C12H12NaO12Tb (C2221); r2SCAN+rVV10; enthalpy of formation: -0.99 eV/atom
Au1 Ga1 P1 Sr2 (P2_1/m); r2SCAN+rVV10; imaginary dielectric function ε_2 (interband only) at 0.5 eV: 15; imaginary dielectric function ε_2 (interband only) at 0.75 eV: 13; imaginary dielectric function ε_2 (interband only) at 1 eV: 10; imaginary dielectric function ε_2 (interband only) at 1.25 eV: 8.6; imaginary dielectric function ε_2 (interband only) at 1.5 eV: 8.0; imaginary dielectric function ε_2 (interband only) at 2 eV: 6.3
Cs3Ag2Br6 (I4/mmm); r2SCAN+rVV10; principal EFG component V_zz at the Ag site: -6.08 ×10²¹ V/m²; EFG asymmetry parameter η at the Ag site: 0.00
Sc2Nb3Si4 (P21/c); DFT (r2SCAN); V/N: 16.8 Å^3/atom